Computed values

We ran rev-vdW-DF2 on CuGe2Zn3O6 in P4mm, tetragonal (at 3 GPa) and found that its unit-cell parameter a is 3.835 Å, its cell parameter along the c axis is 10.77 Å, its ρ_calc is 5.252 g cm⁻³, its mean nearest-neighbor separation is 2.020 Å, its shortest O nearest-neighbour distance is 1.950 Å and its longest O–X distance (X = first-shell neighbor) is 2.145 Å. We ran PET-OMat-S (machine-learned potential) on V3W4N7 in P3m1 and found that its V/N is 10 Å³ per atom. As measured, Si0.5Ge0.5 (alloy, amorphous) has an optical gap of 1.45 eV (film, hydrogenated a-Si,Ge:H, about 50 at.% Ge, glow discharge, Tauc plot). We ran DFT (r2SCAN) on 2H-SiGe (+1.2% isotropic strain within the (0001) plane) and found that its computed bandgap energy is 0.6 eV. When Mo4Te3 in R-3m, rhombohedral is calculated with DFT (LDA), the V/N is 19 Å³ per atom. We ran DFT (r2SCAN) on Ti2PtPdSi4 in Pm, monoclinic (-2% strain applied along the [010] axis) and found that its unit-cell parameter a is 4.747 Å, its unit-cell parameter b is 3.692 Å, its cell parameter along the c axis is 6.724 Å, its ρ_calc is 7.181 g cm⁻³, its mean nearest-neighbor separation is 2.442 Å and its shortest Ti nearest-neighbour distance is 2.445 Å. When Mn5NiSnGe in Amm2, orthorhombic is calculated with TPSS (remark: doubtful: it includes the strain energy of another functional's geometry), the ΔEf is 0.0 eV atom⁻¹. When NbWTe4 in P-6m2, hexagonal is calculated with revTPSS, the computed bandgap energy is 0.0 eV. We ran r2SCAN+D3(BJ)-ATM on PNbO4 in Cmcm and found that its lowest zone-center optical phonon frequency (negative if imaginary) is -318.7 cm^-1.